{"formula": "AlBN2", "sg": "P3m1", "xc": "PBE", "E_f [eV atom⁻¹]": -0.89}
{"formula": "Ge2Si", "sg": "P3m1, trigonal", "xc": "PBEsol", "E_f [eV atom⁻¹]": 0.02}
{"formula": "CoNbO4", "sg": "C2/m", "xc": "PBEsol", "E_f [eV atom⁻¹]": -2.05}
{"formula": "ordered La2S1.5Se1.5", "sg": "Pmc2_1, orthorhombic", "xc": "PBE+D3", "remark": "doubtful: it includes the strain energy of another functional's geometry", "E_f [eV atom⁻¹]": -2.15}
{"formula": "ordered W0.75Mo0.25O3", "sg": "P4, tetragonal", "xc": "LDA", "remark": "doubtful: it includes the strain energy of another functional's geometry", "E_f [eV atom⁻¹]": -2.41}
{"formula": "BiSb5Se3Te6", "sg": "Cm, monoclinic", "xc": "PBEsol+D3", "remark": "doubtful: it includes the strain energy of another functional's geometry", "E_f [eV atom⁻¹]": -0.22}
{"formula": "SnGe4SiN8", "sg": "C2/m, monoclinic", "xc": "MACE-MPA-0 (machine-learned potential)", "E_f [eV atom⁻¹]": -0.09}
{"formula": "PtPdSTe", "sg": "R3m, rhombohedral", "xc": "MS2", "remark": "doubtful: it includes the strain energy of another functional's geometry", "E_f [eV atom⁻¹]": -0.22}
{"formula": "Co4Ti4SbAs3", "sg": "P-43m, cubic", "xc": "PBE", "E_f [eV atom⁻¹]": -0.77}
{"formula": "NbTa3Li4O12", "sg": "R3, rhombohedral", "xc": "PBEsol", "E_f [eV atom⁻¹]": -2.76}
{"formula": "ordered Cd0.5Hg0.5Te", "sg": "P3m1, trigonal", "xc": "PBEsol+D3(BJ)", "remark": "doubtful: it includes the strain energy of another functional's geometry", "E_f [eV atom⁻¹]": -0.12}
{"formula": "3R-NbS2", "xc": "LDA", "remark": "doubtful: it includes the strain energy of another functional's geometry", "E_f [eV atom⁻¹]": -1.24, "lab value": "NbS2 (phase not stated): formation enthalpy = -356 kJ/mol (298.15 K)"}
{"formula": "ordered TiGa0.5Al0.5", "sg": "Pmmm, orthorhombic", "xc": "PBE", "E_f [eV atom⁻¹]": -0.43}
{"formula": "Sn2Si6Ge3C5", "sg": "Imm2", "xc": "PBE+rVV10L", "remark": "doubtful: it includes the strain energy of another functional's geometry", "E_f [eV atom⁻¹]": 0.49}
{"formula": "HfCl4", "sg": "P2/c, monoclinic", "xc": "LDA", "remark": "doubtful: it includes the strain energy of another functional's geometry", "E_f [eV atom⁻¹]": -2.04, "lab value": "formation enthalpy = -991.6 kJ/mol"}
{"formula": "CuAgCo", "sg": "P3m1, trigonal", "xc": "PBE", "remark": "not the ground state; doubtful: it includes the strain energy of another functional's geometry", "E_f [eV atom⁻¹]": 0.30}